C2/m Ta2Te3(20-1) on F-43m ZnSe(110) by r²SCAN+rVV10 (remark: this method failed a lab check: work of separation) -> ideal work of separation (W_sep) 0.23 J/m^2
P42/mnm RuO2(100) on I-42d CuInTe2(110) by r²SCAN+rVV10 with HSE06 band edges (remark: this method failed a lab check: a barrier's change between two metals on one substrate) -> Ec − EF at the interface 0.64 eV, EF − Ev at the interface 0.20 eV